When C10H11N3O2 (space group P-1) is calculated with HSE06, the calculated electronic band gap is 2.03 eV.
When InPt2La2 (space group No. 65) is calculated with r2SCAN, the calculated electronic band gap is 0.00 eV.
When 2H delafossite copper aluminum oxide is calculated with HSE06, the calculated electronic band gap is 3.50 eV.
We ran HSE06 on zirconium tetrafluoride (space group No. 2) and found that its calculated electronic band gap is 7.75 eV.
We ran r2SCAN on ScPt2Ba3O9 (space group No. 164) and found that its calculated electronic band gap is 0.00 eV.
We ran r2SCAN on AlPdRuMn (space group No. 216) and found that its calculated electronic band gap is 0.00 eV.
We ran r2SCAN on IrV2N (space group No. 160) and found that its calculated electronic band gap is 0.00 eV.
We ran HSE06 on CaSi2B2O8 (space group No. 2) and found that its calculated electronic band gap is 8.03 eV.
We ran HSE06 on TlAsTeO6 (space group No. 149) and found that its calculated electronic band gap is 3.23 eV.
We ran r2SCAN on LaAu4Ga4 (space group P42/nmc) and found that its calculated electronic band gap is 0.00 eV.
When Nb3RhS6 (space group No. 2) is calculated with HSE06, the calculated electronic band gap is 0.00 eV.
When Ta2Zr2Pb4O13 (space group No. 1) is calculated with HSE06, the calculated electronic band gap is 2.84 eV.
We ran HSE06 on Hg2Rb2Te2S (space group No. 12) and found that its calculated electronic band gap is 1.26 eV.
We ran HSE06 on TiCs3Cl7 (space group No. 127) and found that its calculated electronic band gap is 3.07 eV.
When BaAu2SbSe4 (space group I222) is calculated with HSE06, the calculated electronic band gap is 0.00 eV.
When V5MoAl2 (space group I4/mmm) is calculated with r2SCAN, the calculated electronic band gap is 0.00 eV.